{"compound": "amorphous InGaZnO4 quenched at 270 K/ps", "system": "H atom (neighbours Ga at 1.55 Å (which has 3 O); nearest O at 2.79 and 2.84 Å) at an O vacancy holding one H (charge -1; as H on metal; the missing O was bonded to 1 In, 1 Ga and 2 Zn; nearest metals Ga at 1.9 Å, Zn at 2.4 Å, Zn at 2.5 Å, In at 2.9 Å and Ga at 3.4 Å)", "method": "r2SCAN meta-GGA", "remark": "such values missed their lab check, which had only other elements; a learned potential made the glass; it may ionize in a larger cell; metals trap two of the electrons, and in HSE06 such forms are almost never as stable as charge +1", "²H quadrupole coupling C_Q (eQV_zz/h) [MHz]": 0.079, "asymmetry ηQ of the quadrupole coupling tensor": 0.01}